First-principles data

| Compound | Case | Method | CBM effective mass [m_0] | experimental value |
|---|---|---|---|---|
| cuprite (cuprous oxide) | under biaxial strain of +2.4% in the (001) plane, other dimensions fixed | PBEsol+D3(BJ) | 0.88 | unstrained Cu2O (Pn-3m): electron mass = 0.99 m_e |